Simulation summary

P63/mmc WSe2(0001) on P-4m2 AlInP2(001) [zincblende (100)], fit 4 / r²SCAN+rVV10 / work of separation 0.342 J/m² / shortest distance across 3.01 Å / interface dipole -0.364 eV
hexagonal La(0001)/cubic ScPt3(111) interface / r²SCAN+rVV10 / work of separation 3.44 J/m² / shortest distance across 2.69 Å / contact potential -1.54 eV
SiC(110) [F-43m]/cubic C(110) interface / r²SCAN+rVV10 / shortest distance across 1.56 Å
R-3c AlF3(01-12) on F-43m CdTe(110) / r²SCAN+rVV10 with HSE06 band edges / valence offset (film less substrate) -7.29 eV / conduction offset (film less substrate) 2.16 eV
cubic KZnF3(100)/tetragonal MgF2(100) heterojunction / r²SCAN+rVV10 with HSE06 band edges / valence offset (film less substrate) 1.94 eV / conduction offset (film less substrate) -1.31 eV
β-PbF2(110)/cubic SnF3(100) interface / r²SCAN+rVV10 / work of separation 0.370 J/m² / shortest distance across 2.10 Å / interface dipole -1.63 eV
cubic Li2Se(110)/tetragonal CuInSe2(110) heterojunction / r²SCAN+rVV10 with HSE06 band edges / valence offset (film less substrate) -1.04 eV / conduction offset (film less substrate) 1.90 eV
cubic KMgF3(100)/trigonal MgAl2C2(0001) interface / r²SCAN+rVV10 / work of separation 0.873 J/m² / shortest distance across 1.92 Å / interface dipole -1.33 eV
cubic TiN(100)/tetragonal WB(112) interface, lattice match 2 / r²SCAN+rVV10 / work of separation 2.61 J/m² / shortest distance across 2.09 Å / contact potential -1.95 eV
Sb(01-12)/1L-arsenene junction / r²SCAN+rVV10 with HSE06 band edges (remark: this method failed a lab check: a barrier's change between two contacts, against spectra) / electron barrier 0.699 eV / hole barrier 1.41 eV
fcc Pt(100)/orthorhombic AlGaN2(100) [wurtzite (11-20)] interface, lattice match 4 / r²SCAN+rVV10 / shortest distance across 2.08 Å / interface dipole 1.22 eV
rhombohedral LaAlO3(01-12)/orthorhombic Rh2O3(100) interface / r²SCAN+rVV10 / shortest distance across 1.99 Å
interface between Fe(110) and SrO-terminated SrTiO3(001) / r²SCAN+rVV10 (remark: this method failed a lab check: a work of adhesion's change between two substrates) / work of separation 1.13 J/m² / work of adhesion (at most twice the metal's surface energy) 1.13 J/m² / contact angle 127 degrees
Pd gate on a-ZrO2 / r²SCAN with HSE06 band edges (remark: a learned potential made the glass; doubtful) / hole barrier 2.94 eV
cubic ZrN(100)/fluorite-type NiSi2(111) interface / r²SCAN+rVV10 / work of separation 2.08 J/m² / shortest distance across 1.93 Å / contact potential -2.46 eV
bilayer ZrTe5 / r²SCAN+rVV10 (remark: this method failed a lab check: work of separation) / work of separation 0.256 J/m²
Pna21 ZnGeN2(010) on P41212 SiO2(101) / r²SCAN+rVV10 / shortest distance across 1.72 Å
film of cubic Ir(111) on trigonal CaMg2N2(0001) / r²SCAN+rVV10 with HSE06 band edges (remark: this method failed a lab check: a barrier's change between two metals on one substrate) / electron barrier 2.54 eV / hole barrier 0.767 eV
Pm-3m SrTiO3(100) on Pa-3 RuS2(100) / r²SCAN+rVV10 with HSE06 band edges / valence offset (film less substrate) -0.426 eV / conduction offset (film less substrate) 1.16 eV
cubic ZnSe(110)/orthorhombic BaTiO3(010) interface / r²SCAN+rVV10 / work of separation 1.04 J/m² / shortest distance across 2.01 Å / interface dipole 1.83 eV
Er2IrRu(2 1 2) [P4/mmm] / r2SCAN / surface energy 1.94 J/m²
Hf3N [R-3m] / r2SCAN / volume 17.2 Å³ per atom
cubic PbSe(100)/orthorhombic InI(010) heterojunction / r²SCAN+rVV10 with HSE06 band edges / valence offset (film less substrate) 0.113 eV / conduction offset (film less substrate) -0.992 eV
Cd2NSc6 [Fm-3m] / r2SCAN / shear modulus 55 GPa / Young's modulus 135 GPa